We ran r2SCAN+rVV10 shifted to the HSE06 gap on rhombohedral DyHIBr in R3m, #160 (remark: 4f levels left out) and found that its direct absorption edge (α = 1 μm⁻¹) is 4.33 eV, its theoretical absorption onset energy minus bandgap is 0.26 eV, its direct absorption edge (α = 10 μm⁻¹) is 4.39 eV, its α at 589 nm (direct transitions only) is 0.00 per μm and its η_max of an ideal 0.5 μm thick solar cell (direct transitions only) is 0.0 %.